When gaseous Pd(allyl)⁻ (singlet, rearranged, anion of: (allyl)palladium) is calculated with ωB97M-V//ωB97X-D3(BJ), the singlet–triplet electronic energy gap (ET − ES) is 0.54 eV.

When gaseous HfCpMe (name: (cyclopentadienyl)(methyl)hafnium) is calculated with r2SCAN-D4//ωB97X-D3(BJ), the singlet–triplet electronic energy gap (ET − ES) is -0.01 eV.

When gaseous RhCl4⁺ (singlet, cation of: rhodium tetrachloride) is calculated with PBE0-D3(BJ)//ωB97X-D3(BJ), the singlet–triplet electronic energy gap (ET − ES) is 0.39 eV.

When gaseous La(SH) (name: (sulfanyl)lanthanum) is calculated with PBE0-D3(BJ)//ωB97X-D3(BJ), the singlet–triplet electronic energy gap (ET − ES) is 0.03 eV.

We ran PBE0-D3(BJ)//ωB97X-D3(BJ) on gaseous La(iPrCp)2⁻ (singlet, anion of: bis(isopropylcyclopentadienyl)lanthanum) (remark: a ground state's spin is unsure) and found that its singlet–triplet electronic energy gap (ET − ES) is 0.03 eV.

We ran ωB97M-V//ωB97X-D3(BJ) on gaseous HCS⁻ (singlet, anion of: thioformyl radical) and found that its singlet–triplet electronic energy gap (ET − ES) is 0.49 eV.

When gaseous Ti(NH2)3⁻ (singlet, anion of: triamidotitanium) is calculated with PBE0-D3(BJ)//ωB97X-D3(BJ) (remark: a ground state's spin is unsure; more diffuse functions might bind the anion more; the ion is at best metastable), the singlet–triplet electronic energy gap (ET − ES) is -0.10 eV.

When gaseous AuBr2⁺ (singlet, rearranged, cation of: gold dibromide) is calculated with B2GP-PLYP-D3(BJ)//ωB97X-D3(BJ) (remark: a ground state's spin is unsure; the ion may have a lower form), the singlet–triplet electronic energy gap (ET − ES) is 0.14 eV.

When gaseous ZrCp(NMe2)2⁻ (singlet, anion of: (cyclopentadienyl)bis(dimethylamido)zirconium) is calculated with ωB97M-V//ωB97X-D3(BJ) (remark: a ground state's spin is unsure; more diffuse functions might bind the anion more; the ion is at best metastable), the singlet–triplet electronic energy gap (ET − ES) is 0.13 eV.

We ran ωB97M-V//ωB97X-D3(BJ) on gaseous Rh(OAc)2⁺ (singlet, cation of: bis(acetato)rhodium) (remark: a ground state's spin is unsure) and found that its singlet–triplet electronic energy gap (ET − ES) is 0.07 eV.

When gaseous MoCp2F⁺ (singlet, cation of: bis(cyclopentadienyl)fluoromolybdenum) is calculated with PBE0-D3(BJ)//ωB97X-D3(BJ), the singlet–triplet electronic energy gap (ET − ES) is 0.02 eV.

When gaseous Mo(CO)(NO)⁻ (singlet, anion of: carbonyl(nitrosyl)molybdenum) is calculated with r2SCAN-D4//ωB97X-D3(BJ) (remark: the triplet is spin-contaminated, so the true gap may differ much), the singlet–triplet electronic energy gap (ET − ES) is 0.31 eV.